Calculations on a pair made of an Y atom occupying an Al lattice site and a C atom occupying an Al lattice site (Y_Al–C_Al) in corundum (Al2O3) (C1-symmetric defect with net charge +1) with r2SCAN yield an average C–O bond length over 3 bonds to the defect C of 1.295 Å and a total spin magnetic moment of 0 Bohr magnetons.

With PBEsol at r2SCAN's lattice, we obtain for a pair made of a S atom occupying an O lattice site and a C atom occupying a Si lattice site (S_O–C_Si) in α-quartz O2Si (C1-symmetric defect with net charge +1) an average C–O bond length over 3 bonds to the defect C of 1.297 Å.